compound  case  theory  remark  vertical optical emission energy, defect to valence band, charge -2 before capture [eV]  E_opt (vertical), hole photoionization to the valence band from charge -1 [eV]
monoclinic hafnium oxide  H_i–H_i complex, spin-polarized, total moment 1 μB at charge state -1 and 0 μB at charge state -2, not the lowest-energy structure but a metastable one at charge state -1  DFT-r2SCAN  one charge is never the lowest (negative U); it has rearranged away from the named sites; the pair isn't bound at some charges; the host also self-traps holes; such energies were too low in their lab check  0.84  4.01